| compound | space group | case | functional | remark | formation enthalpy [eV] |
|---|---|---|---|---|---|
| C4NbSi3 | P3m1, No. 156 | V_Si^× (site 1 of 3), 32 atoms per supercell, pure elements as reference | AM05 | doubtful: it includes the strain energy of another functional's geometry | 6.8 |
| ordered PbZr0.5Ti0.5O3 | P4mm, No. 99 | V_O^× (next to 1 Ti), 30 atoms per supercell, pure elements as reference | DFT-PBEsol | - | 5.1 |
| La3AgGeS7 | P63 | neutral La vacancy, 24-atom cell, from the pure elements | rSCAN | doubtful: it includes the strain energy of another functional's geometry | 9.1 |
| ordered W0.5Mo0.5SSe | P-6m2, No. 187 | V_Se^×, 24-atom supercell, -1.5% in-plane biaxial strain, (0001)-oriented in the ordered crystal's frame, pure-element reservoirs | optB88-vdW | doubtful: it includes the strain energy of another functional's geometry | 2.1 |
| Os3Sn15O14 | Cm | neutral Cu interstitial, 32-atom cell, from the pure elements | DFT-r2SCAN | - | 2.6 |
| Ge2PbSi | P3m1, No. 156 | V_Ge^× (next to 1 Pb and 3 Si), 32 atoms per supercell, pure elements as reference | DFT-r2SCAN | - | 0.9 |
| HfZr2S6 | - | neutral S vacancy (next to 1 Hf and 2 Zr) in a sheet, 27-atom cell, from the pure elements | PET-MAD-S 1.6 (machine-learned potential) | - | 2.8 |
| A15 HgTi3 | Pm-3n, No. 223 | V_Hg^×, Ti-rich environment, 32 atoms per supercell | PET-OMAD-S (machine-learned potential) | - | 2.6 |
| Pt4Ru | I4/mmm, No. 139 | Pt_Ru^×, Pt-rich environment, 25 atoms per supercell | PW91 | doubtful: it includes the strain energy of another functional's geometry | 0.1 |
| δ-tungsten mononitride | - | V_W^×, W-rich environment, 36 atoms per supercell | WC | doubtful: it includes the strain energy of another functional's geometry | -2.4 |
| ordered In0.5Ga0.5P | P3m1, No. 156 | Ga_In^×, 36 atoms per supercell, pure elements as reference | r2SCAN+D3(BJ) | doubtful: it includes the strain energy of another functional's geometry | -0.3 |
| C3GeSi4 | P-43m, No. 215 | C_Ge^×, 32 atoms per supercell, pure elements as reference | BLYP | doubtful: it includes the strain energy of another functional's geometry | -4.4 |
| CeH9Y2 | P-3m1, No. 164 | V_Y^×, 36 atoms per supercell, pure elements as reference | PET-OMat-S (machine-learned potential) | - | 3.4 |
| Li2MgPb | Fm-3m, No. 225 | V_Pb^×, 32 atoms per supercell, pure elements as reference | DFT-r2SCAN | doubtful | 2.0 |
| C2SiTi | R3m, No. 160 | Ti_i^×, 28 atoms per supercell, pure elements as reference | DFT (LDA) | doubtful: it includes the strain energy of another functional's geometry | 1.2 |
| Ge2N8Si3Zr | Pm, No. 6 | V_N^× (site 1 of 8), 42 atoms per supercell, pure elements as reference | MACE-MPA-0 (machine-learned potential) | - | 3.0 |